Within r²SCAN+rVV10, C19H15BBrNO2 in P-1 is found to have an effective mass of electrons of 7.00 m₀. Within r²SCAN, CsF8I in P4/nmm is found to have an effective mass of electrons of 1.40 m₀. C32H28N2O6S2 in P-1 was studied in r²SCAN+rVV10, where its effective mass of electrons equals 5.90 m₀. Within r²SCAN, SrRuOsO6 in P312 is found to have an effective mass of electrons of 5.30 m₀.